Calculated properties

LaSc2LuO6 (space group P3m1) by DFT-PBEsol → hole conductivity effective mass (directional harmonic mean) 1.288 m_0
SrHgF4 (space group P4/mmm, #123) by DFT (r2SCAN) → average electron effective mass 0.52 m_0